First-principles data

GFN1-xTB (tight binding) run on Sn3CSi12 (P3m1) finished: enthalpy of mixing ΔH_mix from the P3m1 end members SnSi3 and CSi3 = -43.45 meV atom⁻¹